Simulation summary

Compound  Space group  Case  Method  Remark  ΔE_sub [eV]
rock-salt lead sulfide  -  Au-for-Pb substitution (Au(Pb)), site fraction 1/16  LDA  doubtful: it includes the strain energy of another functional's geometry  1.79
NaAg2TlSe2  P-3m1  As-for-Se substitution (As(Se)), site fraction 1/18  r2SCAN  doubtful  1.42
ilmenite zinc metastannate  -  Te-for-Sn substitution (Te(Sn)), site fraction 1/8  r2SCAN  -  3.50
BaMgH4  Cmcm  Ga substituting for Mg, 1 in 8  PBEsol  doubtful: this method may have relaxed the cell to another structure than the given one  1.92
chalcopyrite copper gallium telluride  -  Zn-for-Ga substitution (Zn(Ga)), site fraction 1/8  PBEsol  -  0.03
B-tantalum pentoxide  C2/c  Zn-for-Ta substitution (Zn(Ta)), site fraction 1/12  PBEsol  -  11.34
CdHg3Te4  P-4m2  Ga-for-Hg substitution (Ga(Hg)) (site 2 of 2), site fraction 1/12  LDA  -  0.21
Ta6MoC7  C2/m  Hf-for-Ta substitution (Hf(Ta)) (site 1 of 3), site fraction 1/18  r2SCAN  doubtful  -0.91
Hf2Ni3Cu4  C2/m  Mn-for-Hf substitution (Mn(Hf)), site fraction 1/8  MACE-MPA-0 (machine-learned potential)  -  1.55
CdHgSSe  P3m1  Te-for-S substitution (Te(S)) (next to 4 Cd), site fraction 1/9  HSE06  doubtful: it includes the strain energy of another functional's geometry  0.46
YSc5AlN7  Cm  C-for-N substitution (C(N)) (site 2 of 7), site fraction 1/14  r²SCAN+D3(BJ)  -  4.03
ilmenite-type nickel titanate  -  Sc-for-Ti substitution (Sc(Ti)), site fraction 1/8  LDA  not the ground state; doubtful: it includes the strain energy of another functional's geometry  0.52